Cu in Fm-3m, no. 225, Mo_{Cu}, supercell size: 108 sites by r2SCAN → Mo site moment, m(Mo) 0.01 μB